At the DFT (PBEsol) level, a Ta2RuCo(110) slab (No. 123) (d_slab = 6.4 Å) (remark: not the ground state) shows a net magnetic moment of 0.09 μB/atom. According to rVV10, a (101) slab of CaCo2As2 (film thickness ~11 Å, plane indexed on the ordered lattice, Sb replacing the outermost As atoms) has a net magnetic moment of 0.00 μB/atom. According to DFT (PBE), a L11 CoPt(11-20) slab (No. 166) (d_slab = 4.1 Å) has a net magnetic moment of 1.26 μB/atom. According to DFT-LDA, Heusler FeCo2In (No. 225) has a net magnetic moment of 1.30 μB/atom. At the PBE+D3(BJ) level, a freestanding sheet of VHfTaSe6 (No. 146) (1L) (remark: doubtful) shows a net magnetic moment of 0.21 μB/atom. According to DFT (PBEsol), a MnFeNi2(100) slab (No. 119) (d_slab = 3.5 Å) (remark: not the ground state) has a net magnetic moment of 2.10 μB/atom. According to DFT (PBEsol), a Fe2CoAl(110) slab (No. 123) (d_slab = 3.8 Å) has a net magnetic moment of 1.60 μB/atom. At the DFT-LDA level, a CoAgAl2(110) slab (No. 123) (d_slab = 4.1 Å) shows a net magnetic moment of 0.15 μB/atom. At the DFT (PBE) level, a freestanding sheet of VNbAs2Br2 (No. 8) (1L) shows a net magnetic moment of 0.22 μB/atom. According to DFT (PBEsol), a VPt3(111) slab (No. 221) (d_slab = 4.5 Å) has a net magnetic moment of 0.03 μB/atom. According to DFT-LDA, a freestanding sheet of VPBr (No. 186) (3-layer) has a net magnetic moment of 0.08 μB/atom. At the revPBE level, hcp nickel (remark: doubtful) shows a net magnetic moment of 0.65 μB/atom. In experiments on Ni (Fm-3m), the saturation moment per atom is 0.6 μB (bulk). According to DFT (PBE), CoCu (No. 10) has a net magnetic moment of 0.78 μB/atom. According to DFT (PBEsol), a Z-phase NbCrN(100) slab (d_slab = 7.5 Å) (remark: doubtful) has a net magnetic moment of 0.20 μB/atom. According to DFT (PBE), the (010) surface of MoMn (Cmmm) (12.7 Å film) has a net magnetic moment of 0.68 μB/atom. At the DFT (PBEsol) level, a (111) slab of Au (gold) (roughly 12 Å in thickness, outermost Au sites occupied by Ni) shows a net magnetic moment of 0.28 μB/atom. According to rev-vdW-DF2, a freestanding sheet of VSe2 (vanadium diselenide) (No. 164) (1L) (remark: not the ground state) has a net magnetic moment of 0.13 μB/atom. At the BLYP level, the (010) surface of TiVO4 (Cmmm) (6.5 Å film) shows a net magnetic moment of 0.17 μB/atom. According to RPBE, TiIn3O6 (No. 146) has a net magnetic moment of 0.05 μB/atom. According to r2SCAN meta-GGA, the (110) surface of B2 CoTi (Pm-3m) (10.5 Å film) (remark: doubtful) has a net magnetic moment of 0.22 μB/atom. According to DFT (PBEsol), a RhCo(11-20) slab (No. 166) (d_slab = 5.2 Å) has a net magnetic moment of 1.41 μB/atom. According to DFT (PBE), a CoFe(010) slab (No. 65) (d_slab = 8.0 Å) has a net magnetic moment of 2.22 μB/atom. According to AM05, a Ba2Mn2OSe2F2(100) slab (No. 139) (d_slab = 4.2 Å) has a net magnetic moment of 1.11 μB/atom. At the PBE+D3(BJ) level, a sheet of VSnSe4 (P2/m) (2 layers) (remark: doubtful) shows a net magnetic moment of 0.15 μB/atom. According to DFT (PBEsol), a (001) film of MoFe2B4 (about 12 Å thick, with V for the outermost Fe) has a net magnetic moment of 0.28 μB/atom. According to DFT (PBE), Co3Ir (No. 221) has a net magnetic moment of 1.33 μB/atom. At the r2SCAN meta-GGA level, HfVO4 (No. 65) shows a net magnetic moment of 0.17 μB/atom. At the PBE+U level, K3CoF6 (Fm-3m) shows a net magnetic moment of 0.40 μB/atom. According to DFT-LDA, MnNiS2 (R-3m) has a net magnetic moment of 0.75 μB/atom. According to DFT (PBEsol), the (111) surface of L12 MnNi3 (Pm-3m) (8.2 Å film) has a net magnetic moment of 1.32 μB/atom. According to PBE+D3(BJ), HfVS4 (No. 10) has a net magnetic moment of 0.17 μB/atom. According to r2SCAN meta-GGA, MnCoO2 (No. 164) has a net magnetic moment of 1.49 μB/atom.